{"formula": "PtAg", "sg": "P63/mmc", "xc": "r²SCAN", "resistivity times mean free path, ρλ (in the basal plane) [10⁻¹⁶ Ω m²]": 7.339, "resistivity times mean free path, ρλ (along c) [10⁻¹⁶ Ω m²]": 15.26}